Simulation summary

Formula	Case	Functional	ΔE_mix vs. isostructural 2D MoReS₄ and 2D MoReSe₄ [meV atom⁻¹]
Re₂Mo₂SeS₇	two-dimensional crystal	PET-MAD-S 1.6 (machine-learned potential)	-3.954